Simulation summary

With PBE+U, we obtain for Li2CoCrO4 (Imma) a largest atomic spin magnetic moment of 2.900 μB.
Calculations on the sodium cobalt tin oxide Na2CoSnO4 (C2/m) with r²SCAN+rVV10 yield a largest atomic spin magnetic moment of 2.568 μB.
With PBE+U, we obtain for the yttrium vanadium zinc oxide YV3ZnO8 (Cc) a largest atomic spin magnetic moment of 1.850 μB.
Calculations on the sodium thallium nickel fluoride NaTl2NiF6 (Fm-3m) with PBE+U yield a largest atomic spin magnetic moment of 1.890 μB.